Calculated properties

With r2SCAN+rVV10, we obtain for an O atom (bonded to C, and to Ta of the surface; O-C 1.20 Å, O-surface Ta 2.28 Å; one of 2 alike) of intact adsorbed W(CO)6 on clean, distorted cubic TaN(100) surface (areal coverage of 0.65 per square nanometer) (remark: the thin slab distorts; the surface is metastable, as it has a lower form; a lower magnetic state wasn't used) a vertical distance above the highest heavy atom of the adsorbate-free surface of 1.5 Å.
Calculations on an F atom (in F4Ta; bonded to Ta, and to Hf of the surface; F-Ta 2.13 Å, F-surface Hf 2.08 Å) of reacted TaF5 (split into F4Ta (on Hf and O) and F (on Hf)) on clean (-111)-oriented monoclinic HfO$_{2}$ surface (areal coverage of 0.76 per square nanometer) with r2SCAN+rVV10 (remark: other products may be lower) yield a vertical distance above the highest heavy atom of the adsorbate-free surface of 1.1 Å.
Calculations on an O atom (bonded to C and Ge, and to Cu of the surface; O-C 1.42 Å, O-Ge 2.03 Å, O-surface Cu 1.99 Å; one of 2 alike) of intact adsorbed Ge(OMe)4 on bare Cu(111) surface (areal coverage of 1.14 per square nanometer) with r2SCAN+rVV10 (remark: at best metastable, as a reacted form is lower) yield a vertical distance above the highest heavy atom of the adsorbate-free surface of 2.1 Å.
With r2SCAN+rVV10, we obtain for an F atom (bonded to C; F-C 1.38 Å; one of 4 alike) of intact adsorbed hexafluorobutadiene on bare Al(111) (coverage 0.91 per nm²) (remark: at best metastable, as a reacted form is lower) a vertical distance above the highest heavy atom of the adsorbate-free surface of 2.9 Å.
Calculations on a Cl atom (bonded to Si; Cl-Si 2.20 Å) of intact adsorbed Si2Cl6 on clean p(2×2)-reconstructed Si$_{0.5}$Ge$_{0.5}$(100) surface with asymmetric dimers (areal coverage of 0.82 per square nanometer) with r2SCAN+rVV10 (remark: one random arrangement of the alloy; at best metastable, as a reacted form is lower) yield a vertical distance above the highest heavy atom of the adsorbate-free surface of 1.2 Å.
Calculations on an F atom (in F4Mo; bonded to Mo; F-Mo 1.85 Å; one of 2 alike) of reacted MoF6 (split into F4MoO (with O from the slab, on O and Ti) and 2 × F (on Ti)) on clean rutile TiO$_{2}$(110) surface (areal coverage of 0.87 per square nanometer) with r2SCAN+rVV10 (remark: other products may be lower) yield a vertical distance above the highest heavy atom of the adsorbate-free surface of 3.4 Å.
With r2SCAN+rVV10, we obtain for an O atom (in C3NiO3; bonded to C; O-C 1.16 Å; one of 2 alike) of the adsorbed product of the step Ni(CO)4 → Ni(CO)3* + CO* on bare Pt(111) surface (areal coverage of 0.94 per square nanometer) (remark: the program warned about the relaxation's electronic state; the product may have lower forms) a vertical distance above the highest heavy atom of the adsorbate-free surface of 3.0 Å.
With r2SCAN+rVV10, we obtain for a Zr atom (in C7H12NZr; bonded to H, N and 5 C, and to 2 O of the surface) of the adsorbed product of the step O-Zr(C5H5)(NMe2)2* → O-ZrH(C5H5)(NMe2)* + MeN=CH2 (earlier: ZrCp(NMe2)3 binds at O-H and loses NMe2 as HNMe2) on surface-hydroxylated m-ZrO$_{2}$(-111) (4.5 OH_br/nm²) (areal coverage of 0.75 per square nanometer) (remark: the product may have lower forms) a vertical distance above the highest heavy atom of the adsorbate-free surface of 1.1 Å.